Computed values

Calculations on a C atom (in C9H23HfN3; bonded to 3 H and N; one of 3 alike) of the adsorbed product of the step O-Hf(NEtMe)3* + O → O-Hf(NEtMe)2(NMeCHMe)* + OH (earlier: Hf(NEtMe)4 binds at O-H and loses NEtMe as HNEtMe) on hydroxylated m-HfO2(-111) slab with 2.3 singly coordinated and 2.3 bridge-bonded OH groups per nm² of surface (coverage 0.76 per nm²) with HSE06 ΔSCF on r²SCAN+rVV10 geometries (remark: its lab check passed, but had no case like this; the product may have lower forms) yield a BE(C 1s) relative to E_vac of the surface prior to adsorption (single-line experimental calibration) of 290.26 eV.
Calculations on AlH2(N(CH3)3)(ads) → AlH(N(CH3)3)(ads) + H(ads) on NiAl(100) (Al-terminated) with RPBE//rev-vdW-DF2 (remark: this method puts whole depositions too far uphill) yield a ΔE_rxn (species adsorbed separately) of -0.25 eV.
Calculations on Pca2₁ Hf0.75Zr0.25O2 with 6.25% Mg on cation sites, compensated by vacancies on 3.12% of O sites (stress-free, one quasi-random Hf23Zr7Mg2O62 cell) with r²SCAN+rVV10 yield a Born effective charge Z* of Mg (average) of 2.27 e, a Born effective charge Z* of Hf (average) of 5.16 e, a Born effective charge Z* of Zr (average) of 5.24 e and a Born effective charge Z* of O (average) of -2.58 e.
Calculations on Tc on Ti's site in rutile TiO2 in P42/mnm (charge 0, spin 3/2, about D2h symmetry, nucleus: Ti with 6 O at 1.93 to 2.00 Å, 3.57 Å from the atom with the most spin, mean of 4 alike) with HSE06 (remark: hardly checked against measurements for such a metal) yield an isotropic hyperfine parameter a for ⁴⁷Ti of -0.28 MHz and a ⁴⁷Ti anisotropic hyperfine coupling b (A∥ = a + 2b) of -0.17 MHz.
With r²SCAN with semicore states, we obtain for an In atom (bonded to 5 O at 2.07 to 2.21 Å) in amorphous In-Ga oxide (In:Ga = 3:1) (defect-free, quenched sample 8) (remark: such values missed their lab check, which had only other elements; a learned potential made the glass) a ¹¹⁵In quadrupole coupling C_Q (eQV_zz/h) of 233 MHz.
Calculations on the perovskite phase of KNbO3 ((110) film at -2% biaxial strain, space group Amm2, pseudocubic axes a ≤ b) with LDA (remark: not checked against measurements) yield a mean polar off-centring of niobium along the a axis of 0.106 Å, a mean polar displacement Δ_Nb along b of 0.106 Å and a mean Nb polar displacement ⟨uc⟩ of 0.000 Å.
Calculations on a substitutional gallium atom (Ga_C) in cubic diamond (carbon) (charge +1, spin 1, about C3v symmetry, nucleus: C with 4 C at 1.49 to 1.56 Å, 1.49 Å from the atom with the most spin, mean of 3 alike) with PBEsol on HSE06 geometries (remark: probably depends on the cell's size) yield a carbon-13 contact hyperfine coupling of -2.87 MHz, an anisotropic ¹³C HFC A_aniso (A∥ = A_iso + 2A_aniso) of 0.99 MHz and a Voronoi spin population of the atom of 0.013 electrons.
With r²SCAN+rVV10//rev-vdW-DF2, we obtain for the reaction IrCl(CO)3* → Ir(CO)3* + Cl* on Ir(111) precovered with 7.8 Si per nm² (1.03 nm² cell) (remark: the same calculation in rev-vdW-DF2 missed its lab check on clean surfaces' barriers; the surface itself rearranges) an ETS − E(gas-phase reactant) of -3.20 eV and a transition-state destabilization relative to the clean surface, both energies referenced to the gas (positive = less stable) of 0.56 eV.